Within GGA-PBEsol, A15 Cr₃Ge is found to have a density of electronic states g(E) within roughly 0.2 eV on either side of the Fermi level of 0.752 states/eV per atom. Within HSE12s+SOC, intermetallic Ru₃CuAl₂ (P3m1, trigonal) (same cell size and shape as Ag₃CuAl₂) is found to have a density of electronic states g(E) within roughly 0.2 eV on either side of the Fermi level of 0.661 states/eV per atom. CaGeNi₄P₂ (P4/mmm, tetragonal) was studied in GGA-PBEsol, where its density of electronic states g(E) within roughly 0.2 eV on either side of the Fermi level equals 0.597 states/eV per atom, its Hill shear modulus equals 59.11 GPa, its modulus of elasticity (Hill average) equals 156.1 GPa, its elastic tensor component C11 equals 245.4 GPa, its elastic tensor component C12 equals 78.33 GPa and its elastic tensor component C13 equals 106.0 GPa. intermetallic ScPdNi₄ (F4̄3m, cubic) was studied in LDA, where its density of electronic states g(E) within roughly 0.2 eV on either side of the Fermi level equals 1.177 states/eV per atom. intermetallic MnRuPtAl (F4̄3m, cubic) was studied in LDA, where its density of electronic states g(E) within roughly 0.2 eV on either side of the Fermi level equals 0.601 states/eV per atom, its mean Fermi velocity ⟨vF⟩ equals 1.864 10⁵ m/s, its spin polarisation of the electronic states near the Fermi level equals 94.82 % and its maximum local spin moment equals 3.397 μB. Within r²SCAN, CdLu3N (Pm-3m) is found to have a density of electronic states g(E) within roughly 0.2 eV on either side of the Fermi level of 0.307 states/eV per atom, a Hill shear modulus of 78.63 GPa, a modulus of elasticity (Hill average) of 186.8 GPa, an elastic tensor component C11 of 200.0 GPa, an elastic tensor component C12 of 49.85 GPa and an elastic tensor component C44 of 81.10 GPa. Within LDA (VWN), Pt3S2Se4 (P-3m1) is found to have a density of electronic states g(E) within roughly 0.2 eV on either side of the Fermi level of 0.114 states/eV per atom. intermetallic LaTa₂Ru₃ (P4/mmm, tetragonal) was studied in optB88-vdW, where its density of electronic states g(E) within roughly 0.2 eV on either side of the Fermi level equals 0.675 states/eV per atom.